Calculated properties

| crystal | case | method | remark | longitudinal surface stress along the 4.75 Å edge of the surface cell (negative if compressive) [N/m] | surface stress τ transverse to the 4.75 Å unit-cell edge (τ > 0 tensile) [N/m] | magnitude of the surface shear stress along the 4.75 Å cell edge [N/m] |
|---|---|---|---|---|---|---|
| freestanding corundum-type Al2O3 (α phase, R-3c) nanosheet with (10-10) faces and a thickness of 12 cation layers | 2 oxygen per 62 Å² of each face exchanged for 2 fluorine apiece, indices for lattice parameters 4.8, 4.8 and 13.0 Å | r2SCAN+rVV10 | not checked against measurements | -0.30 | 1.50 | 0.28 |